Computed values

1. tetragonal Al₃AuY(001) surface (I4mm), top layer Y, then Al: r2SCAN meta-GGA work function φ 3.01 eV
2. Na8GeAs4 (Fd-3m), Na vacancy, site 16c at 0 0 0: r2SCAN with HSE06 band edges (remark: further charges may be stable) E(0/3+) - E_VBM 0.09 eV, E_CBM - E(0/3+) 0.61 eV, E(−/0) - E_VBM 0.38 eV, E_CBM - E(−/0) 0.32 eV
3. SrTaF7 (P21/m), Li on Sr's site: r2SCAN with HSE06 band edges (remark: further charges may be stable) E(−/0) - E_VBM 2.69 eV, E_CBM - E(−/0) 5.16 eV
4. C10H8CoN2S2 (C2/c), (11-1) surface, ending in H (out of CoH) over C, N, H (out of CH), C, half a plane of C, H, C (out of CH), C, C4H4S2, CN, H, Co (out of CoH) and CoH: r2SCAN+rVV10 surface energy γ 0.41 J/m^2
5. monoclinic Ga₂BaSi₂O₈(111̄) surface (C2/c), top layer O, then GaSi, 2 O and 4 O, from the bulk band edges: HSE06 hybrid DFT valence band maximum below the vacuum level 7.94 eV
6. tetragonal silicon disulfide (I4̄2d): r2SCAN meta-GGA energy above hull (E_hull) 22 meV atom⁻¹, energy of cohesion 4.26 eV/atom, ρ_calc 2.28 g/cc [measured: SiS2 (Ibam): cohesive energy 4.21 eV per atom (heats of formation), density 2020 kg/m³ (298 K)]
7. PrPtAl (Pnma), (001) surface, ending in Pr over Pt: r2SCAN meta-GGA work function φ 2.86 eV
8. tetragonal copper indium telluride (I4̄2d), substitutional vanadium on the Cu site: r2SCAN+rVV10 with HSE06 band edges number of singly occupied orbitals in the +2 charge state 2, number of singly occupied orbitals in the +1 charge state 3, number of singly occupied orbitals in the 0 charge state 4
9. monoclinic ordered MgTe₀.₅Se₀.₅(301̄) surface (Cm), top layer Mg, then Mg₂Te₂Se₂: r2SCAN+rVV10 mean specific surface energy 0.54 J/m^2, mean tensile surface stress τ (in-plane average) 0.2 N/m
10. 2H-molybdenum(IV) sulfide, Rh_{Mo}: r2SCAN+rVV10 with HSE06 band edges luminescence band width at 300 K for capture of a hole by the defect with charge -1 0.20 eV
11. CuBSe2 (Pna21), Cr on Cu's site, in the growth that favours it most: r2SCAN with HSE06 band edges (remark: further charges may be stable) energy of defect formation with the Fermi level at the gap centre 2.35 eV
12. monoclinic Mg₆SeS₅(111) surface (C2/m), top layer Mg₂S₂, then Mg₂SeS: r2SCAN meta-GGA calculated surface bandgap E_g 3.23 eV